transition-state theory on rev-vdW-DF2//r2SCAN+rVV10 run on hydroxylated α-cristobalite SiO2(101) surface with a single-silanol density of 4.9 OH/nm², etch step (*NH)(*O)2SiF + HCl(g) → (*O)2SiClF···*NH2 (HCl adding across the Si-N back bond; NH in place of one of the site's O neighbours), 1.63 nm² slab cell (remark: r2SCAN+rVV10 missed its lab check on barriers) finished: log10 of the rate per empty site in s⁻¹ for gas-phase reactant at 1 Torr crossing the barrier at 25 °C = -6.6, log10 of the rate per empty site in s⁻¹ for gas-phase reactant at 1 Torr crossing the barrier at 250 °C = -2.8, log10 of the rate per empty site in s⁻¹ for gas-phase reactant at 1 Torr crossing the barrier at 600 °C = -0.8, log10 of the rate coefficient in s⁻¹ for crossing the activation barrier from the adsorbed state, 25 °C = -1.6, log10 of the rate coefficient in s⁻¹ for crossing the activation barrier from the adsorbed state, 250 °C = 4.1, log10 of the rate coefficient in s⁻¹ for crossing the activation barrier from the adsorbed state, 600 °C = 7.1